DFT results

crystal & space group & system & functional & remark & isotropic hyperfine coupling constant of ¹⁷⁷Hf [MHz] & ¹⁷⁷Hf dipolar HFC A$_{dip}$ (A∥ = A$_{iso}$ + 2A_dip) [MHz] \\
\hline
monoclinic HfO$_{2}$ & P2$_{1}$/c & N–vacancy complex (N$_{O}$–V$_{O}$), charge 0, spin 1/2, on the O site with 4 Hf at a mean 2.20 Å and the O site with 3 Hf at a mean 2.08 Å, about C1 symmetry, nucleus: Hf with 5 O at 2.07 to 2.17 Å and 1 N at 2.12 Å, 4.1 Å from the atom with the most spin & HSE06 & hardly checked against measurements for such a metal; the orbital term is left out, and may be large; the isotropic part lacks core polarization & 63.8 & 6.36 \\
HfZrO$_{4}$ & Pc & vacancy–vacancy complex (V$_{O}$–V$_{O}$), polar orthorhombic phase, Hf and Zr in alternate (001) planes, charge +1, spin 1/2, on the O site with 1 Hf and 2 Zr at a mean 2.11 Å and the O site with 2 Hf and 2 Zr at a mean 2.19 Å, about C1 symmetry, nucleus: Hf with 6 O at 2.03 to 2.24 Å, 3.91 Å from the atom with the most spin & PBEsol on HSE06 geometries & the isotropic part lacks core polarization & 89.1 & 7.40 \\